hydroxylated monoclinic HfO2(-111), with 2.3 terminal OH and 2.3 bridging OH per nm², N atom (bonded to 2 C and Al) of intact adsorbed Al(NMe2)3, coverage 0.76 per nm² by HSE06 ΔSCF on r²SCAN+rVV10 geometries (remark: not checked against measurements) → core-level N 1s binding-energy shift (relative to N bonded to 2 C and Al in gaseous Al(NMe2)3) -1.27 eV
beta-Si3N4 (P63/m), Al on Si's site next to Ti on Si's site, charge -1, atom: N with 1 Si at 1.69 Å, 1 Al at 1.83 Å and 1 Ti at 1.83 Å, 1.8 Å from the defect by HSE06 ΔSCF on r²SCAN geometries (remark: such values missed their lab check) → core-level N 1s binding-energy shift (relative to the same site in the perfect crystal) -1.66 eV, core-level N 1s binding-energy shift (relative to the mean over N's sites in the perfect crystal) -1.56 eV
Ru(0001), with a full layer of H in fcc hollows, N atom (in C16H41HfN4, which has no bond to the surface; bonded to H, 2 C and Hf) of reacted Hf(NEt2)4 (turned into C16H41HfN4 (with H from the slab, with no bond to the surface)), coverage 0.63 per nm² by PBEsol ΔSCF on r²SCAN+rVV10 geometries (remark: not checked against measurements; other products may be lower; the hole is probably overscreened in this small cell) → core-level N 1s binding-energy shift (relative to N bonded to 2 C and Hf in gaseous Hf(NEt2)4, after adding the adsorbate-free surface's work function) 3.04 eV
bare Al(111), N atom (bonded to 4 Al of the surface) of reacted NF3 (split into N (on Al) and 3 × F (on Al)), coverage 0.91 per nm² by RPBE ΔSCF on r²SCAN+rVV10 geometries (remark: not checked against measurements; other products may be lower) → core-level N 1s binding-energy shift (relative to N bonded to 3 F in gaseous NF3, after adding the adsorbate-free surface's work function) -13.44 eV
adsorbate-free Pt(111), N atom (in C6H18N3Ti; bonded to 2 C and Ti, and to Pt of the surface; one of 2 alike) of the adsorbed product of the step Ti(NMe2)4 → Ti(NMe2)3* + NMe2*, 0.94 nm⁻² coverage by r²SCAN ΔSCF on r²SCAN+rVV10 geometries (remark: not checked against measurements; the program warned about the relaxation's electronic state; the product may have lower forms) → core-level N 1s binding-energy shift (relative to N bonded to 2 C and Ti in gaseous Ti(NMe2)4, after adding the adsorbate-free surface's work function) 1.39 eV, initial-state part of the N 1s shift (relative to N bonded to 2 C and Ti in gaseous Ti(NMe2)4, after adding the adsorbate-free surface's work function) 3.84 eV, final-state (screening) part of the N 1s shift (relative to N bonded to 2 C and Ti in gaseous Ti(NMe2)4, after adding the adsorbate-free surface's work function) -2.45 eV
Si2N2O on Si(001), N atom (bonded to 2 Si at 1.66 to 1.69 Å with an angle of 138°; 3.5 Å from the defect's centre; 0.3 Å into the Si from the interface) at an N vacancy (charge -1; 3.2 Å into the amorphous Si2N2O from the interface) in a stack by r²SCAN ΔSCF on HSE06 geometries (remark: atoms' shifts narrowly missed their lab check; one small model of the interface) → core-level N 1s binding-energy shift (relative to the same atom without the defect) -2.46 eV
clean GaN(10-10) slab, N atom (bonded to 2 C and Ti, and to Ga of the surface; one of 2 alike) of intact adsorbed Ti(NMe2)4, 1.01 nm⁻² coverage by PBEsol ΔSCF on r²SCAN+rVV10 geometries (remark: not checked against measurements; partly dissociated, with a bond stretched by over 18%) → core-level N 1s binding-energy shift (relative to N bonded to 2 C and Ti in gaseous Ti(NMe2)4) 0.69 eV
adsorbate-free Cu(100), N atom (bonded to 5 Cu of the surface) of adsorbed atomic N, 0.99 nm⁻² coverage by r²SCAN ΔSCF on r²SCAN+rVV10 geometries (remark: not checked against measurements) → core-level N 1s binding-energy shift (relative to N bonded to 3 H in gaseous NH3, after adding the adsorbate-free surface's work function) -4.62 eV, initial-state part of the N 1s shift (relative to N bonded to 3 H in gaseous NH3, after adding the adsorbate-free surface's work function) 1.51 eV, final-state (screening) part of the N 1s shift (relative to N bonded to 3 H in gaseous NH3, after adding the adsorbate-free surface's work function) -6.13 eV
α-cristobalite SiO2(101) with 2.4 OSiMe3 and 2.4 OH per nm², N atom (in a molecule with no bond to the surface; bonded to C and N; accepting an H bond from O) of intact adsorbed 1,2,4-triazole, coverage 0.61 per nm² by r²SCAN ΔSCF on r²SCAN+rVV10 geometries (remark: not checked against measurements; one of several forms of this termination) → core-level N 1s binding-energy shift (relative to N bonded to C and N in gaseous triazole) -0.89 eV, initial-state part of the N 1s shift (relative to N bonded to C and N in gaseous triazole) 0.24 eV, final-state (screening) part of the N 1s shift (relative to N bonded to C and N in gaseous triazole) -1.13 eV
GaN capped with Si3N4 on its polar surfaces, N atom (bonded to 3 Si at 1.66 to 1.73 Å; 2.3 Å from the defect's centre; 3.9 Å into the amorphous Si3N4 from the interface at the N face (000-1) of GaN) at an N vacancy (charge -1; 4.0 Å into the amorphous Si3N4 from the interface at the N face (000-1) of GaN) in a stack by r²SCAN ΔSCF on HSE06 geometries (remark: atoms' shifts narrowly missed their lab check; one small model of the interface; a bond of the stack has broken) → core-level N 1s binding-energy shift (relative to the same atom without the defect) -0.54 eV
hydroxylated anatase TiO2(001), with 4.7 terminal OH per nm², N atom (in C8H24N4Ta; bonded to 2 C and Ta; one of 4 alike) of the adsorbed product of the step O-H* + Ta(NMe2)5 → O-Ta(NMe2)4* + HNMe2, coverage 0.78 per nm² by HSE06 ΔSCF on r²SCAN+rVV10 geometries (remark: not checked against measurements; the real surface's full reconstruction is left out; the product may have lower forms) → core-level N 1s binding-energy shift (relative to N bonded to 2 C and Ta in gaseous Ta(NMe2)5, a mean over 5 such atoms) 0.77 eV
bare 4H-SiC(11-20), N atom (bonded to 2 C and Hf) of intact adsorbed Hf(NMe2)4, coverage 0.93 per nm² by PBEsol ΔSCF on r²SCAN+rVV10 geometries (remark: not checked against measurements; partly dissociated, with a bond stretched by over 18%) → core-level N 1s binding-energy shift (relative to N bonded to 2 C and Hf in gaseous Hf(NMe2)4) 1.42 eV